DFT results

Formula & System & Method & Remark & Result \\
\hline
fluorinated (-111) surface of monoclinic HfO$_2$ with 18.3 F atoms per nm² & F atom (bonded to C; one of 6 alike) of intact adsorbed hexafluoroacetylacetone (enol), surface coverage 0.76 nm⁻² & r2SCAN+rVV10 & the surface is metastable, as it has a lower form; a bond of the surface opens & bond length d(F-C) 1.33 Å; height above the topmost non-hydrogen atom of the adsorbate-free surface 2.2 Å \\
CH3CH(CH3)NCHCNC(CH2)CH3 adsorbed on Ni(111) & - & optB88-vdW//rev-vdW-DF2 & the same calculation in rev-vdW-DF2 missed its lab check & formation energy relative to CH$_4$(g), NH$_3$(g) and H$_2$(g) 6.90 eV \\